With r2SCAN, we obtain for a Li_Ga-Si_Ga pair in β-gallium oxide in C2/m, No. 12 (charge -1, at a 4-fold site of Ga and a 6-fold site of Ga, C1 symmetry, local vibrational mode: the 2nd highest of 4, mainly a stretch of O-Si) (remark: its lab check passed, but had no case like this) a ν_harm of 872 cm⁻¹, a harmonic LVM frequency ω with ³⁰Si instead of ²⁸Si as the defect Si atom of 862 cm⁻¹ and an ω_harm (¹⁶O→¹⁸O, one O at 1.66 Å from defect Si) of 856 cm⁻¹.